{"compound": "BN", "space_group": "F-43m", "system": "H on N's site, charge +2", "method": "HSE06", "remark": "from a small supercell, whose images affect the defect strongly; rough, as a distortion around the defect is nearly unstable", "radial force constant of the shortest H–B pair [eV/Å²]": -2.3, "H–B stretching force constant for the 2nd to 4th nearest B atoms [eV/Å²]": -3.2}